| Crystal | Symmetry | Case | Theory | Result |
|---|---|---|---|---|
| MgBe₂S₃ | R3m, no. 160 | - | Boltzmann equation in r2SCAN+rVV10 | fraction of the phonon thermal conductivity carried by interband tunneling at room temperature (r2SCAN BTE) 2.40 %; κL anisotropy (max/min) at room temperature from the r²SCAN phonon BTE 2.33; κ_lat along the lowest-conductivity axis (T = 300 K, r2SCAN+rVV10) 4.30 W/(m·K); r2SCAN BTE mode-averaged phonon linewidth normalized by frequency at room temperature 1.57 %; κl,avg (300 K, phonon BTE, r2SCAN) 8.09 W/(m·K) |
| Sb₂SiO₅ | Cmc2₁, no. 36 | - | r2SCAN+rVV10 | density ρ 5.48 g/cm³; energy relative to competing phases 46 meV/atom; cohesive energy 5.09 eV per atom |
| CrSnRuO6 | P42nm | - | r2SCAN+U | volume per atom 10.9 Å³/atom |
| CsCuHfTe₃ | Cmcm, no. 63 | (001) face | r2SCAN+rVV10 | surface energy 0.40 J/m² |
| Ti₃Fe₄SiTe₂ | P3m1, no. 156 | - | r2SCAN+rVV10 | bulk elastic modulus 183 GPa |
| HgGe5Si2SbAs | Imm2 | - | HSE | computed band gap 0.00 eV |
| cubic double perovskite Ba₂YNbO₆ | - | gap: HSE06, wavelength: 190, period: 100, width: 30, height: 150 | r2SCAN with the gap of HSE06, with independent particles | 190 nm refractive index (RI) of the film 2.15; extinction coefficient κ of the film at a wavelength of 190 nm 1.19 |
| Li₂B | Cmcm, no. 63 | (001) face | r2SCAN+rVV10 | surface energy 0.51 J/m² |